First-principles data

interstitial diffusion of Cu along the (10-13) twin boundary of WC-type TaN by r2SCAN (remark: not checked against measurements; a path might leave an antisite behind) -> migration barrier in the easiest direction minus the bulk's -2.84 eV, migration barrier in the easiest direction minus the bulk's, plus the segregation energy -8.44 eV